Compound & Case & Method & Remark & Initial-state ΔBE(O 1s) vs. the O mean in the defect-free film [eV] & Initial-state oxygen 1s core-electron binding energy minus that of the same atom without the defect [eV] \\
\hline
InGaZnO$_{4}$ (amorphous, low density, 5.24 g/cm³) & O atom (bonded to 3 In and 1 Zn; 2.92 Å from the defect) at interstitial H (charge -1; as H on metal; nearest metals Ga at 1.6 Å, Zn at 1.8 Å, Ga at 3.0 Å, Zn at 3.2 Å and Ga at 3.3 Å) & r2SCAN & not checked against measurements; a learned potential made the glass; usually not the lowest form at this charge; without the cell's charged background, about 0.2 eV higher per unit of positive charge; with the core hole its sign may differ & -0.13 & 0.03 \\